First-principles data

transition-state theory on HSE06-D3(BJ)//r2SCAN+rVV10 run on methyl-functionalized amorphous SiO2 (model of SiOCH) with 2.8 Si-CH3/nm² and 1.4 OH/nm², reaction C-H* + RuO4 → C-(RuO4·H)* at a full inhibitor layer of HCOOH (bound by HCOOH + OH* → CHO2* + H2O; 1.4 per nm²), less one molecule per cell,, 1.45 nm² cell, gas at 10 Pa (remark: not checked against measurements; one patch of a glass that a learned potential made; the slab may have a lower form; with estimated vibrations) finished: log10[k(250 °C)/s⁻¹] for the adsorbed precursor state reacting = 0.4
ωB97M-V/SMD//B3LYP-D4 with 12 explicit outer waters run on aqueous half-reaction [Cu(C2H4NO2)2(H2O)] + e⁻ ⇌ [Cu(C2H4NO2)2]⁻ + H2O, ligand, in any protonation state: glycinate (remark: the method's mean absolute error on like measurements is 0.19 V) finished: standard half-cell reduction potential versus SHE = -0.23 V
ωB97M-V//PBE0-D3(BJ) run on gas-phase reaction Sc(OMe)3 → Sc(OMe)2 + OMe (remark: not checked against measurements) finished: bond strength as the dissociation enthalpy at T = 298 K = 468.3 kJ mol⁻¹, reaction free energy at 298 K and 1 bar = 425 kJ mol⁻¹, reaction free energy at 500 K and 1 bar = 392 kJ mol⁻¹, reaction free energy at 700 K and 1 bar = 360 kJ mol⁻¹
harmonic transition-state theory on optB88-vdW//rev-vdW-DF2 run on the reaction Rh(MeCp)* → Rh* + (MeCp)* on Rh(211) (remark: the same calculation in rev-vdW-DF2 missed its lab check on barriers) finished: log₁₀ of the forward rate constant k_f (s⁻¹) at 200 °C = 7.5, log₁₀ of the forward rate constant k_f (s⁻¹) at 300 °C = 8.3, log₁₀ of the forward rate constant k_f (s⁻¹) at 400 °C = 9.0, log10 k_b (s⁻¹ per site, unit coverages) at 300 °C = 9.1
r2SCAN run on elemental silicon, Mg(Si) center finished: number of unpaired electrons in the 0 charge state = 0.0, number of unpaired electrons in the -1 charge state = 1, number of unpaired electrons in the -2 charge state = 0.0
r2SCAN+rVV10 run on hydroxylated m-ZrO2(-111) with 4.5 bridging OH/nm², reaction O-H* + Hf(NMe2)4 → O-Hf(NMe2)3* + HNMe2 (Hf(NMe2)4 = tetrakis(dimethylamido)hafnium) at a full inhibitor layer of acetylacetone (enol) (bound by Hacac + OH* → C5H7O2* + H2O; 3.0 per nm²), 1.33 nm² cell (remark: not checked against measurements; a higher saddle may lie on the way; an unconfirmed saddle) finished: E_TS − E(separated reactants) = 1.98 eV, E_a from the adsorbed state = 2.59 eV, shift of the transition-state energy by the inhibitor, inhibited less uninhibited surface, each at its best site = 4.45 eV
LAK on r2SCAN geometries run on amorphous indium gallium zinc oxide with an atomic ratio of In:Ga:Zn = 3:1:2, Ga atom (bonded to 4 O; 3.87 Å from the defect) at interstitial H (charge +1; as a hydroxyl; nearest metals Zn at 2.3 Å, Zn at 2.3 Å, In at 2.6 Å, In at 2.9 Å and In at 3.0 Å) (remark: such values missed their lab check; a learned potential made the glass) finished: ⁷¹Ga C_Q = -15.8 MHz
B2GP-PLYP-D3(BJ)//ωB97X-D3(BJ) run on dissociative (e,2e) reaction of gas-phase CH2FCHF2 leading to neutral CHF2CH2 and the F⁺ ion, parent molecule: 1,1,2-trifluoroethane (remark: this method's mean absolute error is over its lab check's limit) finished: thermochemical threshold E_th(0 K) = 22.02 eV
r2SCAN ΔSCF on r2SCAN+rVV10 geometries run on Si0.5Ge0.5(100)-(2×1) slab whose dimer atoms each carry one H, F atom (bonded to Ge of the surface) of reacted XeF2 (split into Xe (with no bond to the surface), F (on Si) and F (on Ge)), coverage 0.82 per nm² (remark: not checked against measurements; one random arrangement of the alloy; other products may be lower) finished: ΔE_B(F 1s) relative to Xe-bonded F in XeF2 gas = -2.47 eV, initial-state contribution to the F 1s core-level shift relative to F bonded to Xe in gas-phase XeF2 = -0.68 eV, screening contribution to the F 1s binding energy shift with respect to F bound to Xe in gaseous XeF2 = -1.79 eV
PBEsol (partly with r2SCAN force constants) + T-matrix and Boltzmann transport run on IGZO (R3m), Sn(In) center, ordered model, charge +1, no free-carrier scattering, 1e20 defects/cm³, averaged over directions (remark: the same calculation in r2SCAN missed its lab check on dopants that give free carriers; the defect's scattering is probably a little low; the real, disordered material conducts heat much less well) finished: LTC at 300 K with a 20 nm boundary MFP = 5.34 W/(m·K), LTC at 300 K with a 100 nm boundary MFP = 9.55 W/(m·K), LTC at 300 K with a 1000 nm boundary MFP = 16.2 W/(m·K)
optB88-vdW//rev-vdW-DF2 run on reaction Ru(Me-amd)2(CO)2* → Ru(CH3NC(CH3)NCH2)(Me-amd)(CO)2* + H* on Ru/Si-terminated CsCl-type RuSi(110), Me-amd: N,N'-dimethylacetamidinate (remark: the same calculation in rev-vdW-DF2 missed its lab check; no saddle, and the path may rise further) finished: proposed-path barrier height above the adsorbed initial state = 0.59 eV, peak energy of the proposed reaction pathway with respect to the gaseous reactant = -0.52 eV
RPBE run on cobalt disilicide (Fm-3m), fluorite-type structure, under a constant hydrostatic tension of 2 GPa, in tension along [111], other stresses relaxed, stress and strain counted from the hydrostatic state finished: true stress σ at a tensile strain of 22.5% = 25.9 GPa
binary-encounter-Bethe (BEB) theory on Hartree-Fock orbitals with an ωB97M-V threshold run on gaseous Co(OAc)2, name: bis(acetato)cobalt (remark: not checked against measurements; its ionization threshold is unsure; Hartree-Fock's electronic state may differ from DFT's) finished: σ_ion (total, electron impact, 70 eV) = 15.7 Å², σ_ion (total, electron impact, 100 eV) = 16.2 Å², σ_ion (total, electron impact, 200 eV) = 14.1 Å², σ_ion (total, electron impact, 500 eV) = 8.98 Å², σ_ion (total, electron impact, 1000 eV) = 5.65 Å²
RPBE//r2SCAN+rVV10 run on bare Ru(0001) slab, reaction HexSH → C6H13S* + H* (by S-H scission; HexSH = hexanethiol), 1.01 nm² cell (remark: not checked against measurements) finished: reaction energy to the adsorbed products, relative to the separated reactants = -1.71 eV
PBE0-D3(BJ)//ωB97X-D3(BJ) run on the gas-phase dissociation C2F5CH=CH2 → CF3CFCHCH2 + F, parent molecule: 3,3,4,4,4-pentafluoro-1-butene (remark: not checked against measurements) finished: bond dissociation energy at 0 K = 4.18 eV
LDA run on Zn-Si co-doped wurtzite AlN with 8.33% Zn and 8.33% Si on the cation sites, (0001) film at -2% biaxial strain, one quasi-random Al40Zn4Si4N48 cell (remark: the same calculation in r2SCAN+rVV10 missed its lab check) finished: high-frequency dielectric constant perpendicular to the c axis = 4.56, electronic dielectric constant along [0001] = 4.86
r2SCAN+rVV10 run on Y2Si2O7 (amorphous), reaction Y-O + H2O → Y-OH + H-O of one molecule with one Y-O bond, at one 2.26 Å bond picked for a low product, with the attacked Y bonded to 8 O, and the leaving O to 1 Si and 2 Y at angles of 98° and 141° to the bond, with the molecule beside it, before it reacts (remark: a learned potential made the glass; other bonds change too) finished: Bader atomic charge Q of the attacked yttrium centre = 2.33 e, Bader charge of the leaving oxygen = -1.56 e, Bader charge q of the O from the incoming molecule = -1.35 e, Bader effective charge of the H atom that undergoes transfer = 0.67 e
PBE0-D3(BJ)//ωB97X-D3(BJ) run on the gas-phase dissociative ionization e⁻ + c-C4H7F → C4H7 (SMILES [CH]1CCC1) + F⁺ + 2 e⁻, parent molecule: fluorocyclobutane finished: thermochemical threshold E_th(0 K) = 22.25 eV
r2SCAN+rVV10 run on tetragonal (P42/nmc) ZrO2 with uncompensated vacancies on 3.12% of the O sites, clamped to the polar phase's (001) plane at 0% biaxial strain, in its own lowest orientation, Zr32O62 cell finished: density (ρ) = 6.004 g/cm³, effective infrared-active mode frequency = 203 cm-1
transition-state theory on r2SCAN+rVV10 run on bare W(110), reaction [C5H7O2]* + Ta(NMe2)5 → NMe2* + [C5H7O2]Ta(NMe2)4* (Ta(NMe2)5 = pentakis(dimethylamido)tantalum) at a full inhibitor layer of acetylacetone (enol) (bound by Hacac → C5H7O2* + ½ H2; 2.7 per nm²), less one molecule per cell,, 1.48 nm² cell, gas at 10 Pa (remark: not checked against measurements; from a constrained structure, not a true saddle; with estimated vibrations) finished: log10 of the prefactor of the reaction from the adsorbed state in s⁻¹ at 250 °C = 9.6, log10[k(250 °C)/s⁻¹] for the adsorbed precursor state reacting = -21.3
CCSD(T)//ωB97X-D3(BJ) run on gaseous Ir(PF3), name: (trifluorophosphine)iridium (remark: not checked against measurements) finished: vertical ionization potential = 8.68 eV, adiabatic ionisation energy = 8.40 eV
ωB97X-D3(BJ) run on gaseous Fe(C4H6)(CO)3, name: (butadiene)tricarbonyliron finished: length of the shortest bond between central Fe and ligand C = 1.781 angstrom, maximum Fe–C distance (central atom to ligand) = 2.074 angstrom, smallest ∠(C–Fe–C) = 93 degrees, largest carbon–iron–carbon bond angle = 102 degrees, smallest C-Fe-C4H6 angle = 115 degrees, largest C-Fe-C4H6 angle = 121 degrees
LDA run on wurtzite ZnO with Mg on 50% of the cation sites, (0001) film at -3% biaxial strain, one quasi-random Zn24Mg24O48 cell, uniform polarization reversal through the layered hexagonal structure (remark: the same calculation in r2SCAN+rVV10 missed its lab check; real films switch at far lower fields) finished: theoretical intrinsic coercivity from the steepest slope of the polarization-reversal path, forward = 48.1 MV/cm, homogeneous-switching coercive field from the path's steepest slope, backward = 47.0 MV/cm
r2SCAN + Boltzmann transport with a constant mean free path run on L12 Pt3Ga (Pm-3m), r2SCAN structure (remark: not checked against measurements; the lattice has imaginary phonons at 295 K in one or more functionals) finished: transverse orbital magnetoresistance ratio averaged over three axes for field times mean free path of 100 T nm = 0.85 %, transverse orbital magnetoresistance ratio averaged over three axes for field times mean free path of 1000 T nm = 32 %, three-axis-averaged longitudinal orbital magnetoresistance at Bλ = 100 T·nm = 0.78 %, three-axis-averaged longitudinal orbital magnetoresistance at Bλ = 1000 T·nm = 28 %
RPBE//rev-vdW-DF2 run on reaction Ir(MeCp)(cod)* → Ir(cyclo[CCH2CH2CHCHCH2CH2CH])(MeCp)* + H* on Ir(111), cod: 1,5-cyclooctadiene (remark: this method puts whole depositions too far uphill) finished: ΔE_r (each adsorbed species calculated separately) = -1.18 eV
r2SCAN+rVV10 run on Fe_1 on Ag(111) (remark: this method missed its lab check on barriers) finished: hopping diffusion barrier E_hop along the lowest-barrier direction = 0.085 eV
CCSD(T)//ωB97X-D3(BJ) run on gas-phase dissociative electron attachment e⁻ + MgHEt → MgH⁻ + C2H5 (remark: not checked against measurements) finished: thermochemical threshold E_th(0 K) = 1.57 eV
transition-state theory on rev-vdW-DF2//r2SCAN+rVV10 (no better than guessing on published processes) run on clean ruthenium (0001) versus OH-terminated amorphous SiO2 (4.1 OH/nm²), initial uptake of (benzene)(1,3-cyclohexadiene)ruthenium after the inhibitor bis(dimethylamino)dimethylsilane (100 Pa; a full layer wherever it stays), precursor at 10 Pa (remark: this method missed its lab check on sticking probabilities; first steps on ideal surfaces, not a film's selectivity; one patch of a glass that a learned potential made; the limits are for a further step that takes 1 s or no time; the slab has a lower form; this approach missed its lab check on selectivity; uptake on Ru(0001) may be too high; uptake on SiO2 is rough) finished: lower bound on the uptake rate on Ru(0001) relative to that on SiO2 at 150 °C, as log10 = 16.6, lower bound on the uptake rate on Ru(0001) relative to that on SiO2 at 250 °C, as log10 = 13.5, upper limit of log10 of the uptake rate on Ru(0001) over that on SiO2 at 150 °C = 22.3, upper limit of log10 of the uptake rate on Ru(0001) over that on SiO2 at 250 °C = 20.7
r2SCAN+rVV10 run on H-covered 4H-SiC(0001), reaction Al(CH3)3(g) + H* → Al(CH3)2* + CH4(g) (exchange with a surface group; the two bonds swap partners) at a surface Si atom, 0.98 nm² cell (remark: not checked against measurements) finished: adsorption energy before reaction (negative if bound) = -0.38 eV, reaction energy ΔE, separated reactants → separated products = -0.28 eV, ΔE_rxn from the separated reactants to the adsorbed products, prior to desorption = -0.42 eV, energy cost of desorbing the gaseous product from the surface = 0.14 eV
RPBE//r2SCAN+rVV10 run on hydroxylated (010) surface of β-Ga2O3 with terminal and bridging OH densities of 5.8 and 5.8 nm⁻², respectively, reaction O-H* + (O)2GaMe* → (O)3Ga* + CH4 (later ligand exchange; following O-H* + GaMe3 → O-GaMe2* + CH4 and then O-H* + O-GaMe2* → (O)2GaMe* + CH4; the grafted Ga is bonded to two O and two OH of the surface), 1.37 nm² cell (remark: not checked against measurements) finished: reaction energy to the separated products = 0.09 eV, ΔE_r to the adsorbed product state, prior to desorption = 0.26 eV, energy cost of desorbing the gaseous product from the surface = -0.17 eV
transition-state theory on rev-vdW-DF2//r2SCAN+rVV10 run on amorphous Si3N4 surface with 4.3 NH2 nm⁻² and 4.3 NH nm⁻², reaction [CH3O3S]* + MoO2Cl2 → Cl* + [CH3O3S]MoO2Cl at a full inhibitor layer of methanesulfonic acid (bound by MeSO3H + NH2* → CH3SO3* + NH3; 3.4 per nm²), less one molecule per cell,, 1.16 nm² cell, gas at 10 Pa (remark: not checked against measurements; its edge-sharing tetrahedra may be unusually reactive; one patch of a glass that a learned potential made; the slab has a lower form; with estimated vibrations) finished: log10 of the site-normalised net rate (s⁻¹) at 250 °C, parallel reactions not considered = -15.0, log10 of the site-normalised net rate (s⁻¹) at 400 °C, parallel reactions not considered = -11.9, log10 of the site-normalised net rate (s⁻¹) at 550 °C, parallel reactions not considered = -9.9
scalar-relativistic PBE0 run on isolated Al⁰–Si⁰ atom pair, lowest electronic state found, classical scattering by the repulsive part of the potential, by centre-of-mass energy (remark: not checked against measurements) finished: σ_MT(E = 100 eV) = 2.66 Å², σ_MT(E = 300 eV) = 1.42 Å², σ_MT(E = 1000 eV) = 0.643 Å², σ_MT(E = 3000 eV) = 0.253 Å²